{"compound": "LaF₃ (0001)", "system": "ligand transfer F* + HfCl4 → Cl* + HfFCl3, which hands Cl to a top La atom (originally bonded to 9 F), 1.33 nm² cell", "method": "transition-state theory on ωB97M-V//r2SCAN+rVV10", "remark": "r2SCAN+rVV10 missed its lab check on barriers; a higher saddle may lie on the way; a lower path may exist; the products lie above the transition state", "log10 of the rate constant of crossing the barrier in s⁻¹ (from the adsorbed state, 150 °C)": 5.9, "log10 of the rate constant of crossing the barrier in s⁻¹ (from the adsorbed state, 250 °C)": 7.3, "log10 of the rate constant of crossing the barrier in s⁻¹ (from the adsorbed state, 350 °C)": 8.1}
{"compound": "hydrogen-covered silicon (001)-2×1 surface containing nonrebonded SB steps", "system": "reaction SnH4(g) + H* → SnH3* + H2(g) (exchange with a surface group; the molecule's Sn atom gives one of its own H atoms to the leaving group, and takes the surface's) at a surface Si atom at a step's edge, 4.73 nm² cell", "method": "transition-state theory on ωB97M-V//r2SCAN+rVV10 with a CCSD(T) cluster correction", "remark": "not checked against measurements", "log10 of the rate constant of crossing the barrier in s⁻¹ (from the adsorbed state, 800 °C)": 3.8}
{"compound": "α-cristobalite SiO₂(101) surface with a single-silanol density of 4.9 nm⁻²", "system": "reaction O-ZnMe* + O3 → O-Zn(OOOMe)* (oxidant's insertion; following O-H* + ZnMe2 → O-ZnMe* + CH4; the grafted Zn is bonded to one O of the surface), 1.63 nm² cell", "method": "transition-state theory on r2SCAN+rVV10", "remark": "not checked against measurements; a spin crossing wasn't calculated; its electronic state is in doubt; one determinant describes ozone poorly; the surface has already gained unpaired spins", "log10 of the rate constant of crossing the barrier in s⁻¹ (from the adsorbed state, 100 °C)": 9.9, "log10 of the rate constant of crossing the barrier in s⁻¹ (from the adsorbed state, 200 °C)": 10.4, "log10 of the rate constant of crossing the barrier in s⁻¹ (from the adsorbed state, 300 °C)": 10.7, "log10 of the rate constant of crossing the barrier in s⁻¹ (from the adsorbed state, 400 °C)": 10.9}
{"compound": "GaN(10-10) clean surface", "system": "reaction B(C2H5)3(g) → B(C2H5)2* + C2H5* (dissociative adsorption; B(C2H5)2 goes to the N atom and C2H5 to the Ga atom) at two top atoms that face each other across a trough (bare Ga and bare N), 1.32 nm² cell", "method": "transition-state theory on HSE06-D3(BJ)//r2SCAN+rVV10", "remark": "r2SCAN+rVV10 missed its lab check on barriers", "log10 of the rate constant of crossing the barrier in s⁻¹ (from the adsorbed state, 700 °C)": 10.4, "log10 of the rate constant of crossing the barrier in s⁻¹ (from the adsorbed state, 900 °C)": 10.9, "log10 of the rate constant of crossing the barrier in s⁻¹ (from the adsorbed state, 1100 °C)": 11.2}
{"compound": "Ge(100)-(2×1), with one OH and one H on each dimer, and every OH on the same side of the row", "system": "reaction O-H* + MgCp2 → O-Mg(C5H5)* + CpH (first ligand exchange), 1.28 nm² cell", "method": "transition-state theory on ωB97M-V//r2SCAN+rVV10", "remark": "r2SCAN+rVV10 missed its lab check on barriers; a higher saddle may lie on the way", "log10 of the rate constant of crossing the barrier in s⁻¹ (from the adsorbed state, 100 °C)": 3.1, "log10 of the rate constant of crossing the barrier in s⁻¹ (from the adsorbed state, 200 °C)": 4.7, "log10 of the rate constant of crossing the barrier in s⁻¹ (from the adsorbed state, 300 °C)": 5.8, "log10 of the rate constant of crossing the barrier in s⁻¹ (from the adsorbed state, 400 °C)": 6.6}
{"compound": "H-covered AlN(0001)", "system": "reaction Ga(C2H5)3(g) + H* → Ga(C2H5)2* + C2H6(g) (exchange with a surface group; the molecule's C atom bonds to the surface group's H atom, and the rest of the molecule stays on the surface) at a surface Al atom, H on three top atoms in four, 1.00 nm² cell", "method": "transition-state theory on ωB97M-V//r2SCAN+rVV10", "remark": "not checked against measurements; a higher saddle may lie on the way; a lower path may exist; the saddle covers only a later part of the step", "log10 of the rate constant of crossing the barrier in s⁻¹ (from an intermediate, 1100 °C)": 4.9, "log10 of the rate constant of crossing the barrier in s⁻¹ (from an intermediate, 1350 °C)": 6.3, "log10 of the rate constant of crossing the barrier in s⁻¹ (from an intermediate, 1600 °C)": 7.3}
{"compound": "otherwise H-covered Ge(110)", "system": "reaction CH3* + H* → CH4(g) (recombinative desorption) at two top atoms that face each other across a trough (Ge-CH3 and Sn-H), 1.36 nm² cell", "method": "transition-state theory on rev-vdW-DF2//r2SCAN+rVV10", "remark": "r2SCAN+rVV10 missed its lab check on barriers", "log10 of the rate constant of crossing the barrier in s⁻¹ (from the start of the path, 300 °C)": -2.7, "log10 of the rate constant of crossing the barrier in s⁻¹ (from the start of the path, 400 °C)": -0.4, "log10 of the rate constant of crossing the barrier in s⁻¹ (from the start of the path, 500 °C)": 1.4}
{"compound": "β-Si3N4(0001) with 6.0 NH2 and 6.0 NH per nm²", "system": "etch step (*N)2(*NH)TiF + HF(g) + H2O(g) → (*N)2TiF2···*NH2 + H2O(g) (HF adding across the Ti-N back bond (to *NH), with H2O as the proton's relay; Ti in place of the reacting Si atom), 1.50 nm² cell", "method": "transition-state theory on rev-vdW-DF2//r2SCAN+rVV10", "remark": "r2SCAN+rVV10 missed its lab check on barriers; a lower path may exist", "log10 of the rate constant of crossing the barrier in s⁻¹ (from the adsorbed state, 25 °C)": -3.1, "log10 of the rate constant of crossing the barrier in s⁻¹ (from the adsorbed state, 250 °C)": 3.8, "log10 of the rate constant of crossing the barrier in s⁻¹ (from the adsorbed state, 600 °C)": 7.5}
{"compound": "W(110) with a half-monolayer (2×1) array of O adatoms in 3-fold hollow positions", "system": "reaction N2H4 → NHNH2* + H* (dissociative adsorption), 1.13 nm² cell", "method": "transition-state theory on r2SCAN+rVV10", "remark": "this method missed its lab check on barriers", "log10 of the rate constant of crossing the barrier in s⁻¹ (from the adsorbed state, 100 °C)": 6.0, "log10 of the rate constant of crossing the barrier in s⁻¹ (from the adsorbed state, 200 °C)": 7.5, "log10 of the rate constant of crossing the barrier in s⁻¹ (from the adsorbed state, 300 °C)": 8.5, "log10 of the rate constant of crossing the barrier in s⁻¹ (from the adsorbed state, 400 °C)": 9.1}
{"compound": "hydroxylated α-Al₂O₃(0001) surface with 15.3 nm⁻² of bridging OH", "system": "reaction O-H* + Al(OMe)3 → O-Al(OMe)2* + MeOH (first ligand exchange), 1.37 nm² cell", "method": "transition-state theory on r2SCAN+rVV10", "remark": "this method missed its lab check on barriers; the products lie above the transition state", "log10 of the rate constant of crossing the barrier in s⁻¹ (from the adsorbed state, 100 °C)": 9.9, "log10 of the rate constant of crossing the barrier in s⁻¹ (from the adsorbed state, 200 °C)": 10.6, "log10 of the rate constant of crossing the barrier in s⁻¹ (from the adsorbed state, 300 °C)": 11.0, "log10 of the rate constant of crossing the barrier in s⁻¹ (from the adsorbed state, 400 °C)": 11.3}
{"compound": "HfF₄ (-111)", "system": "ligand transfer F* + AlCl(CH3)2 → Cl* + AlF(CH3)2, which hands Cl to a top Hf atom (originally bonded to 6 F), 1.78 nm² cell", "method": "transition-state theory on RPBE//r2SCAN+rVV10", "remark": "r2SCAN+rVV10 missed its lab check on barriers; a higher saddle may lie on the way; a lower path may exist", "log10 of the rate constant of crossing the barrier in s⁻¹ (from the adsorbed state, 150 °C)": 7.6}
{"compound": "hydroxylated (010) surface of β-Ga₂O₃ with terminal and bridging OH densities of 5.8 and 5.8 nm⁻², respectively", "system": "reaction O-GaMe2* + H2O2 → O-GaMe(OMe)* + H2O (oxidant's insertion; following O-H* + GaMe3 → O-GaMe2* + CH4; the grafted Ga is bonded to one O and one OH of the surface), 1.37 nm² cell", "method": "transition-state theory on r2SCAN+rVV10", "remark": "not checked against measurements", "log10 of the rate constant of crossing the barrier in s⁻¹ (from the adsorbed state, 400 °C)": 6.1}
{"compound": "TiN(100) surface, no adsorbates or surface termination groups", "system": "reaction AlMe2(OiPr) → AlMe(OiPr)* + Me* (dissociative adsorption), 1.16 nm² cell", "method": "transition-state theory on r2SCAN+rVV10", "remark": "this method missed its lab check on barriers; its electronic state is in doubt", "log10 of the rate constant of crossing the barrier in s⁻¹ (from the adsorbed state, 100 °C)": -13.5, "log10 of the rate constant of crossing the barrier in s⁻¹ (from the adsorbed state, 200 °C)": -7.8, "log10 of the rate constant of crossing the barrier in s⁻¹ (from the adsorbed state, 300 °C)": -4.1, "log10 of the rate constant of crossing the barrier in s⁻¹ (from the adsorbed state, 400 °C)": -1.5}
{"compound": "β-ZrF4(100) with one added ZrF4 unit", "system": "ligand transfer F* + AlCl(CH3)2 → Cl* + AlF(CH3)2, which hands Cl to the added Zr atom (originally bonded to 6 F), 1.54 nm² cell", "method": "transition-state theory on RPBE//r2SCAN+rVV10", "remark": "r2SCAN+rVV10 missed its lab check on barriers; a higher saddle may lie on the way; a lower path may exist; the products lie above the transition state; the saddle may be that of another motion", "log10 of the rate constant of crossing the barrier in s⁻¹ (from the adsorbed state, 150 °C)": 9.1, "log10 of the rate constant of crossing the barrier in s⁻¹ (from the adsorbed state, 250 °C)": 9.8, "log10 of the rate constant of crossing the barrier in s⁻¹ (from the adsorbed state, 350 °C)": 10.3}
{"compound": "Ta(110) with 7.3 F per nm² on its terrace", "system": "etch step *TaOF2 + *F → TaOF3(g) (the Ta is an adatom, and takes F from the terrace), 1.23 nm² cell", "method": "transition-state theory on r2SCAN+rVV10", "remark": "not checked against measurements; the products lie above the transition state; the saddle may be that of another motion", "log10 of the rate constant of crossing the barrier in s⁻¹ (25 °C)": 1.9, "log10 of the rate constant of crossing the barrier in s⁻¹ (250 °C)": 6.6, "log10 of the rate constant of crossing the barrier in s⁻¹ (600 °C)": 9.1}
{"compound": "β2(2×4) InAs (001) slab with an otherwise bare surface", "system": "reaction AsH2C(CH3)3(g) + CH3* → AsHC(CH3)3* + CH4(g) (exchange with a surface group; the molecule's H atom bonds to the surface group's C atom, and the rest of the molecule stays on the surface) at a surface In atom at the trench's edge, a neighbouring As bears H, 2.96 nm² cell", "method": "transition-state theory on HSE06-D3(BJ)//r2SCAN+rVV10", "remark": "not checked against measurements", "log10 of the rate constant of crossing the barrier in s⁻¹ (from the adsorbed state, 400 °C)": 2.2, "log10 of the rate constant of crossing the barrier in s⁻¹ (from the adsorbed state, 550 °C)": 4.1, "log10 of the rate constant of crossing the barrier in s⁻¹ (from the adsorbed state, 700 °C)": 5.3}
{"compound": "(2×1)-reconstructed Si₀.₅Ge₀.₅(100) surface with each dimer atom capped by a single hydrogen atom", "system": "reaction Si-H* + SiCl4 → Si-SiCl3* + HCl (ligand exchange on a hydrogen-ended surface), 1.22 nm² cell", "method": "transition-state theory on ωB97M-V//r2SCAN+rVV10 with a CCSD(T) cluster correction", "remark": "not checked against measurements; one random arrangement of the alloy", "log10 of the rate constant of crossing the barrier in s⁻¹ (from the adsorbed state, 300 °C)": -5.9, "log10 of the rate constant of crossing the barrier in s⁻¹ (from the adsorbed state, 400 °C)": -3.1}
{"compound": "InP(110) clean surface", "system": "reaction As (adatom) + P (top layer) → As (top layer) + P (adatom) (an adatom's exchange into the top layer), 1.47 nm² cell", "method": "transition-state theory on r2SCAN+rVV10", "remark": "not checked against measurements", "log10 of the rate constant of crossing the barrier in s⁻¹ (400 °C)": 7.6, "log10 of the rate constant of crossing the barrier in s⁻¹ (550 °C)": 8.6, "log10 of the rate constant of crossing the barrier in s⁻¹ (700 °C)": 9.2}
{"compound": "LiF (100)", "system": "ligand transfer F* + SiCl2(CH3)2 → Cl* + SiFCl(CH3)2, which hands Cl to a top Li atom (originally bonded to 5 F), 1.18 nm² cell", "method": "transition-state theory on HSE06-D3(BJ)//r2SCAN+rVV10", "remark": "r2SCAN+rVV10 missed its lab check on barriers; a lower path may exist; the products lie above the transition state", "log10 of the rate constant of crossing the barrier in s⁻¹ (from the adsorbed state, 150 °C)": 1.9, "log10 of the rate constant of crossing the barrier in s⁻¹ (from the adsorbed state, 250 °C)": 4.0, "log10 of the rate constant of crossing the barrier in s⁻¹ (from the adsorbed state, 350 °C)": 5.3}
{"compound": "otherwise adsorbate-free GaSb(110) surface", "system": "reaction PH2* → PH* + H* (decomposition of an adsorbed fragment; the group's H moves to a surface Sb atom that is three or more bonds from its site, and its P atom bonds to a surface Ga atom that is two bonds from its site) at two bonded surface atoms (Ga-PH2 and Sb-H), 1.58 nm² cell", "method": "transition-state theory on r2SCAN+rVV10", "remark": "this method missed its lab check on barriers; the surface rearranged as it relaxed", "log10 of the rate constant of crossing the barrier in s⁻¹ (400 °C)": -0.8, "log10 of the rate constant of crossing the barrier in s⁻¹ (550 °C)": 1.5, "log10 of the rate constant of crossing the barrier in s⁻¹ (700 °C)": 3.1}
{"compound": "clean niobium (110) surface", "system": "reaction N2H4 → NH2* + NH2* (dissociative adsorption), 1.23 nm² cell", "method": "transition-state theory on r2SCAN+rVV10", "remark": "this method missed its lab check on barriers", "log10 of the rate constant of crossing the barrier in s⁻¹ (from the adsorbed state, 100 °C)": 10.7, "log10 of the rate constant of crossing the barrier in s⁻¹ (from the adsorbed state, 200 °C)": 11.2, "log10 of the rate constant of crossing the barrier in s⁻¹ (from the adsorbed state, 300 °C)": 11.5, "log10 of the rate constant of crossing the barrier in s⁻¹ (from the adsorbed state, 400 °C)": 11.7}
{"compound": "OH-terminated 4H-SiC(0001) (one OH per surface Si)", "system": "reaction O-H* + Ti(NMe2)4 → O-Ti(NMe2)3* + HNMe2 (first ligand exchange), 0.98 nm² cell", "method": "transition-state theory on r2SCAN+rVV10", "remark": "this method missed its lab check on barriers; on the hexagonally stacked one of this polytype's two terraces", "log10 of the rate constant of crossing the barrier in s⁻¹ (from the adsorbed state, 100 °C)": 11.0, "log10 of the rate constant of crossing the barrier in s⁻¹ (from the adsorbed state, 200 °C)": 11.3, "log10 of the rate constant of crossing the barrier in s⁻¹ (from the adsorbed state, 300 °C)": 11.4, "log10 of the rate constant of crossing the barrier in s⁻¹ (from the adsorbed state, 400 °C)": 11.6}
{"compound": "GaAs(100)-(2×2), ending in As dimers with one H each", "system": "etch step *Ga + *AsH + HF(g) + H2O(g) → *Ga-F + *AsH-H + H2O(g) (HF splitting its H-F bond over Ga and AsH, with H2O as the proton's relay), 1.28 nm² cell", "method": "transition-state theory on r2SCAN+rVV10", "remark": "not checked against measurements", "log10 of the rate constant of crossing the barrier in s⁻¹ (from the adsorbed state, 25 °C)": -3.5, "log10 of the rate constant of crossing the barrier in s⁻¹ (from the adsorbed state, 250 °C)": 2.8, "log10 of the rate constant of crossing the barrier in s⁻¹ (from the adsorbed state, 600 °C)": 6.1}
{"compound": "otherwise H-covered InN(0001)-2×2 with N adatoms", "system": "reaction CH3* + H* → CH4(g) (recombinative desorption) at an adatom and the nearest rest atom (N-CH3 and In-H), 1.30 nm² cell", "method": "transition-state theory on HSE06-D3(BJ)//r2SCAN+rVV10", "remark": "r2SCAN+rVV10 missed its lab check on barriers; a lower path may exist", "log10 of the rate constant of crossing the barrier in s⁻¹ (400 °C)": -18.0, "log10 of the rate constant of crossing the barrier in s⁻¹ (550 °C)": -12.2, "log10 of the rate constant of crossing the barrier in s⁻¹ (700 °C)": -8.2}
{"compound": "otherwise adsorbate-free AlSb(110) surface", "system": "reaction CH3* + H* → CH4(g) (recombinative desorption) at two bonded surface atoms (Al-CH3 and Sb-H), 1.61 nm² cell", "method": "transition-state theory on HSE06-D3(BJ)//r2SCAN+rVV10", "remark": "r2SCAN+rVV10 missed its lab check on barriers", "log10 of the rate constant of crossing the barrier in s⁻¹ (400 °C)": 3.1, "log10 of the rate constant of crossing the barrier in s⁻¹ (550 °C)": 4.9, "log10 of the rate constant of crossing the barrier in s⁻¹ (700 °C)": 6.1}
{"compound": "OH-terminated amorphous InGaZnO₄ (6.9 OH nm⁻²)", "system": "reaction O-H* + W(NtBu)2(NMe2)2 → O-W(NtBu)2(NMe2)* + HNMe2 (first ligand exchange), 1.16 nm² cell", "method": "transition-state theory on r2SCAN+rVV10", "remark": "this method missed its lab check on barriers; crowded by its periodic images; one patch of a glass that a learned potential made", "log10 of the rate constant of crossing the barrier in s⁻¹ (from the adsorbed state, 100 °C)": 9.3, "log10 of the rate constant of crossing the barrier in s⁻¹ (from the adsorbed state, 200 °C)": 9.8, "log10 of the rate constant of crossing the barrier in s⁻¹ (from the adsorbed state, 300 °C)": 10.1, "log10 of the rate constant of crossing the barrier in s⁻¹ (from the adsorbed state, 400 °C)": 10.3}
{"compound": "clean aluminum (111) surface", "system": "reaction H2O → OH* + H* (dissociative adsorption), 1.10 nm² cell", "method": "transition-state theory on r2SCAN+rVV10", "remark": "this method missed its lab check on barriers", "log10 of the rate constant of crossing the barrier in s⁻¹ (from the adsorbed state, 300 °C)": 7.7, "log10 of the rate constant of crossing the barrier in s⁻¹ (from the adsorbed state, 400 °C)": 8.4}